Calculated properties

LiAg3Cl4 (C2/m), +3% biaxial strain in the (001) plane | DFT-PBE | CBM effective mass 0.31 m0
w-AlN, on the lattice of GaN | WC | calculated smallest valence-to-conduction band gap at the same k-point 3.390 eV [expt.: unstrained AlN (hexagonal, P63mc): band gap 6.0 eV]
SrMnSi₂ (I4/mmm), at 4 GPa | MACE-MPA-0 (machine-learned potential) | mean atomic volume 20 Å³/atom
ZrSiC₂ (R3m) | DFT-PBEsol (remark: doubtful: the cell is unstable against strain in DFT) | elastic stiffness constant C11 282.7 GPa | elastic stiffness constant C12 93.00 GPa | elastic stiffness constant C13 96.58 GPa | elastic stiffness constant C33 362.6 GPa | elastic stiffness constant C44 -18.19 GPa